Simulation summary

formula, space group, case, method, HSE06+SOC band gap of the bands used [eV]
copper zinc aluminum sulfide (CuZn2AlS4), "I-42m, tetragonal", "temperature: 300, bands: hse06, carriers: holes, doping: 19", r2SCAN's bands fitted to HSE06's (with spin-orbit coupling), 3.01
CuAlI4, I-4, "temperature: 300, bands: hse06, carriers: holes, doping: 19", r2SCAN's bands fitted to HSE06's (with spin-orbit coupling), 3.57
Pb2TeI2, R-3m, "temperature: 300, bands: hse06, carriers: holes, doping: 19", r2SCAN's bands fitted to HSE06's (with spin-orbit coupling), 1.01
ordered GeSb0.5P1.5, "Pnma, orthorhombic", "temperature: 300, bands: hse06, carriers: holes, doping: 19", r2SCAN's bands fitted to HSE06's (with spin-orbit coupling), 1.79
corundum-type Mg4Ta2O9, "P-3c1, trigonal", "temperature: 300, bands: hse06, carriers: holes, doping: 19", r2SCAN's bands fitted to HSE06's (with spin-orbit coupling), 5.91
lanthanum ruthenium hydride (LaRuH5), "Immm, orthorhombic", -, r2SCAN's bands fitted to HSE06's (with spin-orbit coupling), 1.53
zincblende zinc sulfide, "F-43m, cubic", "temperature: 300, bands: hse06, carriers: holes, doping: 19", r2SCAN's bands fitted to HSE06's (with spin-orbit coupling), 3.35
magnesium orthosilicate (Mg2SiO4), "Fd-3m, cubic", "temperature: 300, bands: hse06, carriers: electrons, doping: 19", r2SCAN's bands fitted to HSE06's (with spin-orbit coupling), 6.99
magnesium orthogermanate (Mg2GeO4), "Imma, orthorhombic", "temperature: 300, bands: hse06, carriers: electrons, doping: 19", r2SCAN's bands fitted to HSE06's (with spin-orbit coupling), 4.97